Computed values

Task: estimate the r2SCAN result for Ru1 Si3 Th1 (100) (I4mm, #107) (8.4 Å film).
Answer: surface energy per unit area 1.52 J/m2

Q: What does PBEsol+SOC give for a (0001) slab of Cr3C2 (chrome carbide) (R-3c, #167) (4.5 Å film)?
A: The surface energy per unit area is 3.31 J/m2.

Q: What does r2SCAN+rVV10+SOC give for Li8 Pb3 (110) (C2/m, #12) (8.1 Å film)?
A: The surface energy per unit area is 0.88 J/m2.

Task: estimate the r2SCAN+SOC result for Ca1 La2 Zn1 (001) (Immm, #71) (6.1 Å film).
Answer: surface energy per unit area 0.95 J/m2

Q: What does PBEsol give for P1 Sc1 Ti1 (001) (P4/nmm, #129) (14.1 Å film)?
A: The surface energy per unit area is 1.35 J/m2.

Q: What does HSE06 give for the (010) surface of Ba3IrO6 (C2/m) (9.0 Å film) (remark: not the ground state; doubtful: it includes the strain energy of another functional's geometry)?
A: The surface energy per unit area is 0.89 J/m2.

Q: What does HISS give for the (110) surface of Mo2RhNi (Pmmm) (4.4 Å film) (remark: doubtful: it includes the strain energy of another functional's geometry)?
A: The surface energy per unit area is 2.64 J/m2.

Q: What does r2SCAN give for a (110) slab of AlAs (aluminum arsenide) (16.1 Å film)?
A: The surface energy per unit area is 0.86 J/m2.